* alpha-quartz SiO$_2$ (#154), Al–H complex ($\mathrm{Al_{Si}}$–$\mathrm{H_{i}}$), charge -1, spin 1/2, about C1 symmetry, nucleus: O with 2 Si at 1.61 to 1.62 Å, 2.45 Å from the atom with the most spin: DD-PBE0 on HSE06 geometries (remark: this charge is never the stable one) isotropic part of the ¹⁷O hyperfine tensor -12.9 MHz, anisotropic ¹⁷O hyperfine coupling constant b (A∥ = a + 2b) -3.49 MHz, quadrupolar coupling constant χ of oxygen-17 -5.50 MHz, N↑ − N↓ in the atom's Voronoi cell 0.018 electrons
* monoclinic HfO2 (P21/c), Ti on Hf's site, charge -2, spin 1, about C1 symmetry, nucleus: O with 3 Hf at 2.10 to 2.18 Å and 1 Ti at 2.25 Å, 2.25 Å from the atom with the most spin: PBEsol on HSE06 geometries isotropic part of the ¹⁷O hyperfine tensor 2.50 MHz, anisotropic ¹⁷O hyperfine coupling constant b (A∥ = a + 2b) -1.19 MHz, N↑ − N↓ in the atom's Voronoi cell 0.043 electrons